We ran DFT-PBEsol on FeMn₂Si in No. 216 (remark: not the ground state; doubtful) and found that its elastic constant C12 is 188.2 GPa, its elastic constant C44 is 184.8 GPa, its largest spin moment on one atom is 2.208 μB, its Poisson's ratio (Hill average) is 0.261, its longitudinal speed of sound in a polycrystal is 7.693 km/s and its transverse speed of sound in a polycrystal is 4.374 km/s.

We ran DFT-HSE06 on AlWMo in No. 42 (in the unit cell of TiWAl) and found that its density of states within about 0.2 eV of the Fermi level is 0.559 states/eV per atom.

When ordered Sn₀.₂₅Si₀.₇₅ in No. 115 (under 1 GPa pressure) is calculated with PBEsol+SOC (remark: without LO-TO splitting), the highest zone-center phonon frequency is 461 cm⁻¹.

When La₄S₂TeSeH₄ in No. 12 (under biaxial strain of +2.4% in the (001) plane) is calculated with r2SCAN+D3(BJ)-ATM, the calculated smallest direct gap is 2.441 eV.

When Ag₂SrTe₂ in No. 164 is calculated with PET-OMAD-S (machine-learned potential) (remark: without LO-TO splitting), the highest zone-center phonon frequency is 131 cm⁻¹.

When CuCNTe in P63mc is calculated with vdW-DF2, the lowest optical phonon at the zone centre (negative if imaginary) is 12.85 cm⁻¹.

We ran rSCAN on ordered In₀.₇₅Ga₀.₂₅ in No. 221 (in the unit cell of In₃Sn) (remark: doubtful) and found that its density of states within about 0.2 eV of the Fermi level is 0.543 states/eV per atom and its mean Fermi velocity is 10.03 10⁵ m/s.

When Ga4BSb5 in I-4m2 is calculated with DFT-PBEsol, the lowest optical phonon at the zone centre (negative if imaginary) is 42.19 cm⁻¹.

We ran DFT-r2SCAN on FeCr₃Mo₂ in No. 166 (uniaxially strained by +3% along [112̄0]) and found that its lowest optical phonon at the zone centre (negative if imaginary) is 115.4 cm⁻¹.

We ran DFT-r2SCAN on Ag2CdSiSe4 in I-42m (+1% uniaxial strain along [001]) and found that its volume is 25.8 Å³ per atom.

We ran r2SCAN-L on Al₅Ni₂IrRu₂ in No. 99 (uniaxially strained by -3% along [100]) and found that its density of states within about 0.2 eV of the Fermi level is 0.434 states/eV per atom.

When Au₂Ti in No. 139 (+2.4% (100) biaxial strain, out-of-plane dimension fixed) is calculated with DFT-PBEsol, the net magnetic moment is 0.12 μB per atom.

We ran vdW-DF-cx on ZnSi in R-3m (on the lattice of ZnAl) and found that its density of states within about 0.2 eV of the Fermi level is 0.389 states/eV per atom.

We ran SevenNet-l3i5 (machine-learned potential) on caesium bifluoride in No. 166 and found that its volume is 23.3 Å³ per atom.

When ordered ScIn₀.₅Al₁.₅Sb₃ in No. 6 is calculated with DFT-r2SCAN, the volume is 25.9 Å³ per atom.

When Ga₂In₂Co₂Fe in No. 69 is calculated with DFT-r2SCAN (remark: doubtful: two programs disagree under PBEsol), the density of states within about 0.4 eV of the Fermi level is 0.440 states/eV per atom and the largest spin moment on one atom is 2.346 μB.